Calculated properties

| compound | case | method | remark | result |
|---|---|---|---|---|
| gas-phase ion-pair formation e⁻ + Rh(CO)(PMe3) → Rh(CO)⁻ + PMe3⁺ + e⁻ | - | B2GP-PLYP-D3(BJ)//ωB97X-D3(BJ) | not checked against measurements | thermodynamic threshold energy at 0 K 8.08 eV |
| the gas-phase reaction BH2(OEt) → BH2(OH) + C2H4 | - | CCSD(T)//PBE0-D3(BJ) | not checked against measurements | one-step activation enthalpy at 298 K 270.8 kJ/mol |
| gaseous TaOBr | name: bromooxotantalum | r2SCAN-D4//ωB97X-D3(BJ) | not checked against measurements; a ground state's spin is unsure | VIE 8.09 eV; adiabatic ionization energy 7.83 eV; VEA 1.68 eV; adiabatic electron affinity 1.77 eV |
| amorphous InGaZnO₄ with a low mass density of 5.24 g cm⁻³ | O atom (bonded to 1 In and 2 Zn; to 1 In, 1 Ga and 2 Zn without the defect; 2.89 Å from the defect) at an O vacancy holding one H (charge +1; as H on metal; the missing O was bonded to 1 In, 2 Ga and 1 Zn; nearest metals Ga at 2.0 Å, Ga at 2.0 Å, Zn at 2.1 Å, In at 2.4 Å and Zn at 3.7 Å) | r²SCAN | such values missed their lab check; a learned potential made the glass; the structure isn't a minimum in HSE06 | ¹⁷O QCC (C_Q) 3.00 MHz; quadrupolar asymmetry 0.39 |